First-principles data

crystal; system; functional; remark; result
bare Ru(0001) slab; "reaction Ru(tmm)(CO)3 → Ru(tmm)(CO)3* (between the inhibitors; Ru(tmm)(CO)3 = tricarbonyl(trimethylenemethane)ruthenium) at a full inhibitor layer of (3-aminopropyl)triethoxysilane (bound by APTES → SiC9H22NO3* + ½ H2; 1.3 per nm²), 1.57 nm² cell"; rev-vdW-DF2//r2SCAN+rVV10; "not checked against measurements; the top may be a constrained point on the way into the layer"; "transition-state energy (relative to the separated reactants) -0.02 eV; activation barrier (from the adsorbed state) 0.46 eV"
bare Cu(100); reaction Ru(tmm)(CO)3 → Ru(tmm)(CO)2* + CO* (Ru(tmm)(CO)3 = tricarbonyl(trimethylenemethane)ruthenium), 1.01 nm² cell; r2SCAN+rVV10; "this method missed its lab check on barriers; a higher saddle may lie on the way"; transition-state energy (relative to the separated reactants) -1.24 eV
bare W(110); "reaction Hf(NMe2)4 → Hf(NMe2)3* + NMe2* (Hf(NMe2)4 = tetrakis(dimethylamido)hafnium) at a full inhibitor layer of 1-hexene (bound by BuCHCH2 → C6H11* + ½ H2; 3.4 per nm²), 1.48 nm² cell"; rev-vdW-DF2//r2SCAN+rVV10; "not checked against measurements; from a constrained structure, not a true saddle"; "transition-state energy (relative to the separated reactants) 3.13 eV; activation barrier (from the adsorbed state) 3.91 eV; shift of the transition-state energy by the inhibitor (inhibited less uninhibited surface, each at its best site) 6.13 eV"
TiN(100) (clean surface); "reaction CCTBA → Co2(CO)5(C6H10)* + CO* (CCTBA = dicobalt hexacarbonyl tert-butylacetylene) at a full inhibitor layer of butanethiol (bound by BuSH → C4H9S* + ½ H2; 5.6 per nm²), 1.78 nm² cell"; optB88-vdW//r2SCAN+rVV10; "not checked against measurements; from a constrained structure, not a true saddle; the reference layer relaxed to a lower form"; "transition-state energy (relative to the separated reactants) 5.85 eV; shift of the transition-state energy by the inhibitor (inhibited less uninhibited surface, each at its best site) 7.61 eV"
a-SiO2 with an OH site density of 4.1 sites/nm²; "reaction O-[C10H23Si]* + Ru(EtCp)2 → O-Ru(EtCp)* + [C10H23Si]EtCp (Ru(EtCp)2 = bis(ethylcyclopentadienyl)ruthenium) at a full inhibitor layer of (dimethylamino)dimethyl(octyl)silane (bound by SiMe2(nOct)(NMe2) + H* → SiC10H23* + C2H7N; 2.8 per nm²), 1.45 nm² cell"; rev-vdW-DF2//r2SCAN+rVV10; "not checked against measurements; a structure isn't fully relaxed; from a constrained structure, not a true saddle; one patch of a glass that a learned potential made; the slab has a lower form"; "transition-state energy (relative to the separated reactants) 4.52 eV; activation barrier (from the adsorbed state) 5.57 eV"
a-HfO2 with an OH site density of 6.7 sites/nm²; "reaction [C2H3O2]* + Hf(NO3)4 → NO3* + [C2H3O2]Hf(NO3)3* at a full inhibitor layer of acetic acid (bound by AcOH + OH* → C2H3O2* + H2O; 6.7 per nm²), less one molecule per cell,, 1.19 nm² cell"; ωB97M-V//r2SCAN+rVV10; "not checked against measurements; from a constrained structure, not a true saddle; one patch of a glass that a learned potential made"; "transition-state energy (relative to the separated reactants) -0.12 eV; activation barrier (from the adsorbed state) 1.58 eV"
a-Al2O3 with an OH site density of 7.2 sites/nm²; "reaction [C6H5FN]* + MoCl5 → Cl* + [C6H5FN]MoCl4 at a full inhibitor layer of FC6H4NH2 (bound by FC6H4NH2 + OH* → C6H5NF* + H2O; 3.6 per nm²), 1.11 nm² cell"; r2SCAN+rVV10; "not checked against measurements; from a constrained structure, not a true saddle; one patch of a glass that a learned potential made; the constraint may raise the top; the slab has a lower form"; transition-state energy (relative to the separated reactants) 0.44 eV